Simulation summary

When the point defect Fe_{Zn} in Zn2TaN3 (zinc tantalum nitride) [Cmc2_1] is calculated with r2SCAN with HSE06 band edges, the (+2/+1) thermodynamic transition level above the valence band edge is 0.11 eV.

We ran r2SCAN + spin-orbit coupling on Sc2CoPtC (scandium cobalt platinum carbide) [P4/mmm] and found that its MAE/V is -2.87 MJ/m³ and its magnetocrystalline anisotropy energy is -1.3 meV per magnetic atom.

We ran r2SCAN+rVV10 on BaCaRh2Si2 (barium calcium rhodium silicide) [P4mm] and found that its electric field gradient V_zz at Ba is -10.2 ×10²¹ V/m², its electric field gradient asymmetry η at the barium nucleus is 0.00, its Ba quadrupolar coupling magnitude is 58.3 MHz, its highest nuclear quadrupole resonance frequency of barium is 29.2 MHz, its electric field gradient V_zz at Ca is -0.77 ×10²¹ V/m² and its electric field gradient asymmetry η at the calcium nucleus is 0.00.

When the Ca-Zn-In compound Ca8Zn2In [Imm2] is calculated with r2SCAN meta-GGA, the In quadrupolar coupling magnitude is 133 MHz and the highest nuclear quadrupole resonance frequency of indium is 22.1 MHz.